Compound & Symmetry & System & Method & Atomic volume [Å3/atom] \\
\hline
Ti$_{2}$CSi MAX phase & - & - & r²SCAN & 12.9 \\
monoclinic Ag$_{2}$SiS$_{3}$ & P2$_{1}$/c & +1% biaxial strain in the (001) plane & GGA-PBEsol & 20.6 \\
rhombohedral Sc$_{4}$IrNi$_{2}$Zn intermetallic & R$\bar{3}$m & -1% uniaxial strain along [1-100] & r²SCAN & 16.6 \\
tetragonal Ni$_{2}$InBi intermetallic & P4mm & - & r²SCAN & 17.7 \\